DFT results

Calculations on Y substituting for La (18-fold site) in La2CoPd3Ge4 (P4mm) (1 in 8) with PBEsol yield a substitution energy of 0.08 eV.
Calculations on the (100) surface of Sc2Pt5Zn (Pbam) (8.3 Å film) with HSEsol yield a work function of 4.05 eV.
With OFR2, we obtain for the point defect Y_Cr (12-fold site) in A15 Cr (substitution level 1/32) a substitution energy of 4.50 eV.
With r2SCAN, we obtain for cubic FeMoO4 (F-43m) a lattice constant a of 8.478 Å.